Calculated properties

Compound & Space group & System & Method & Remark & Result \\
\hline
OH-terminated amorphous InGaZnO4 (6.9 OH nm⁻²) & - & reaction [C4H9S]* + MoO2Cl2 → Cl* + [C4H9S]MoO2Cl at a full inhibitor layer of butanethiol (bound by BuSH + OH* → C4H9S* + H2O; 5.2 per nm²), less one molecule per cell,, at a gas pressure of 10 Pa, in a 1.16 nm² simulation cell & transition-state theory on r2SCAN+rVV10 & not checked against measurements; an unconfirmed saddle; one patch of a glass that a learned potential made; the separated products may be too high; the slab has a lower form; with estimated vibrations & log10(r_net / s⁻¹) per site at 250 °C, competing reactions neglected 3.4; log10(r_net / s⁻¹) per site at 400 °C, competing reactions neglected 2.7; log10(r_net / s⁻¹) per site at 550 °C, competing reactions neglected 2.3 \\
the reaction Ni(tmeda)* → Ni* + tmeda* on Ni(111) & - & tmeda: tetramethylethylenediamine & RPBE//rev-vdW-DF2 & this method puts whole depositions too far uphill & reaction energy with each species adsorbed separately 1.50 eV \\
gaseous SF4Cl & - & name: chlorotetrafluorosulfur & ωB97M-V//ωB97X-D3(BJ) & - & adiabatic IP 9.29 eV; electron affinity E(optimized neutral) − E(optimized anion) 4.38 eV \\
Si32P4O74 model of phosphosilicate glass with one phosphorus atom per eight silicon atoms & - & one H2O molecule, bottleneck of one cell, ring = 8 Si + 1 P + 9 O, d(bottleneck center–nearest atom) = 2.15 Å in the unperturbed host, guest–host d_min = 1.78 Å for H···O & rev-vdW-DF2 on r2SCAN+rVV10 geometries & not checked against measurements; the glass is a bond-switching model & Ea for permeation (highest transition state on the easiest route through the glass vs. the free gas) 0.33 eV; activation energy for diffusion, from the most stable site to the top of the easiest path through the glass 0.86 eV \\
aqueous cleavage of the Si-O bond of Si(CH3)2(CH2OC(O)(C(CH3)(=CH2)))-OCH2CH3 by acid hydrolysis with H3O⁺ & - & 3 extra explicit H2O, [etchant] = 1 M, associative pathway & ωB97M-V/SMD//B3LYP-D4 & this method missed its lab check & gas-phase electronic term ΔE‡_gas of the Gibbs energy of activation at 25 °C -65.3 kJ mol⁻¹; continuum solvation contribution to ΔG‡ at 25 °C 68.5 kJ mol⁻¹; ΔZPE term of the free-energy barrier ΔG‡ at 25 °C 4.1 kJ mol⁻¹; thermal enthalpy component of the free energy barrier at 25 °C -0.8 kJ mol⁻¹; entropy term (-TΔS) of the free energy barrier at 25 °C 57.8 kJ mol⁻¹ \\
reaction MoCp(CO)* → Mo(CO)* + (Cp)* on Mo(111) & - & - & rev-vdW-DF2 & - & TS Mo···C distance (bond cleavage) 3.34 Å; imaginary frequency of the transition state (magnitude, rigid slab) 86 1/cm; net Bader charge of the adsorbate at the transition state -1.53 e; ΔZPE‡ (forward) -0.10 eV \\
diamond cubic Si & Fd-3m & interstitial Rh, charge 0, spin 1/2, about C2v symmetry, nucleus: Rh with 10 Si at 2.41 to 2.89 Å, part of the defect and with the most spin & HSE06 & transition-metal guests' couplings missed their lab check; sensitive to the k-mesh; the orbital term is left out, and may be large & principal ¹⁰³Rh hyperfine value (smallest in size) 19.5 MHz; principal ¹⁰³Rh hyperfine value (middle in size) 19.8 MHz; principal ¹⁰³Rh hyperfine value (largest in size) 61.9 MHz; core-polarization part of the isotropic ¹⁰³Rh hyperfine coupling 9.63 MHz \\
SiMe2(NMe2)2 adsorbed on bare α-Al2O3(0001) & - & coverage 0.73 per nm², intact & r2SCAN+rVV10 & at best metastable, as a reacted form is lower in r2SCAN+rVV10 & adsorption-induced deformation energy of the surface 1.09 eV; adsorbate distortion energy 1.18 eV; interaction energy of the deformed adsorbate and surface -4.78 eV; Ec^nl contribution to E_ads -0.71 eV \\
MoSi2 & - & step along [1-11] on the (110) surface, C11b structure, unreconstructed, one layer high, from the vicinal (3 2 -1) surface with terraces 9.8 Å wide, lowest-energy edge termination in PBEsol at midway chemical potentials, whose least coordinated atom is Si with 5 neighbours, stoichiometric & LDA on rescaled PBEsol geometries & the same calculation in r2SCAN+rVV10 missed its lab check & step energy per repeat unit along the edge 555 meV; step energy per unit length 123.2 meV/Å \\
dissociative electron attachment to gas-phase SiF3(NCO) forming NCO⁻ and SiF3 & - & - & ωB97M-V//ωB97X-D3(BJ) & not checked against measurements & 0 K thermochemical limit for the reaction 2.04 eV \\
unsupported 6-cation-layer (011) slab cleaved from ferroelectric o-HfO2 (Pca21) & - & c as the polar axis, uptake of 3 H2O per surface plus transfer of 1 H⁺ from the positive to the negative surface, cell area 37 Å² & HSE06 on r2SCAN+rVV10 geometries & not checked against measurements & surface energy per unit area (mean of both faces, relative to the crystal and free H2O at 0 K) -0.08 J m-2; formation energy relative to monoclinic P21/c bulk and gas-phase H2O at 0 K 40.6 meV per cation; ΔE_bulk of the parent phase relative to the m-phase (P21/c) 72.4 meV per cation; ΔE per cell for H2O uptake by the bare film (ΔE < 0 is favorable) -8.704 eV \\
Mg_Al in Al3Ta(110) (Al-terminated, top-plane site) & - & - & r2SCAN+rVV10 on rescaled rev-vdW-DF2 geometries & the same calculation in rev-vdW-DF2 missed its lab check on pure metals & Mg-for-Al substitution energy vs. solid magnesium and aluminum 0.34 eV; segregation energy E_seg with respect to the same type of site at a depth of 5.3 Å (negative if this site is favoured) -0.74 eV \\
reaction Ru(chd)(CO)2* → Ru(CO)2* + chd* on Ru(0001) & - & chd: 1,3-cyclohexadiene & harmonic transition-state theory on optB88-vdW//rev-vdW-DF2 & the same calculation in rev-vdW-DF2 missed its lab check on barriers; DFT didn't follow the whole path; the saddle is mainly another motion than the bond's breaking & log10 k_fwd (s⁻¹) at 200 °C 1.7; log10 k_fwd (s⁻¹) at 300 °C 3.8; log10 k_fwd (s⁻¹) at 400 °C 5.3; base-10 logarithm of the per-site reverse rate constant in s⁻¹ at 300 °C and unit coverages 2.9 \\
amorphous InGaO_x (In/Ga = 1/5) & - & O atom (bonded to 3 Ga; 2.52 Å from the defect) at an O vacancy (charge 0; the missing O was bonded to 4 Ga; nearest metals Ga at 1.3 Å, Ga at 1.6 Å, Ga at 2.3 Å, Ga at 2.3 Å and Ga at 3.4 Å) & r2SCAN & not checked against measurements; a learned potential made the glass; with the core hole its sign may differ & initial-state ΔBE(O 1s) vs. the O mean in the defect-free film -0.22 eV; initial-state O 1s core-level binding energy shift relative to the same atom in the defect-free structure 0.18 eV \\
clean W(110) & - & F atom (in F5Mo; bonded to Mo, and to W of the surface; one of 4 alike) of the adsorbed product of the step MoF6 → MoF5* + F*, at a coverage of 0.88/nm² & r2SCAN+rVV10 & the product may have lower forms & F–Mo bond length 2.04 Å; fluorine–tungsten bond distance to the surface 2.12 Å; height z (z = 0 at the top heavy atom of the adsorbate-free surface) 2.1 Å \\
hydroxylated anatase TiO2 (001) surface, terminal OH density 4.7 nm⁻², following replacement of 4.7 OH nm⁻² by F & - & 1.28 nm² supercell & r2SCAN+rVV10 & - & E_HOMO of the slab (vs. vacuum level) -8.94 eV; lowest empty electronic level of the slab, measured from vacuum -6.09 eV \\